Calculations on WO(PO4) (C2/c) with r2SCAN+U yield an average partial charge on tungsten by Bader partitioning of 3.03 e, an average partial charge on phosphorus by Bader partitioning of 3.91 e and an average partial charge on oxygen by Bader partitioning of -1.39 e.
Calculations on tetragonal B<sub>2</sub>Co<sub>5</sub>Mg<sub>2</sub>Ta (No. 127) with r²SCAN yield a magnetic moment of 0.00 μB/atom.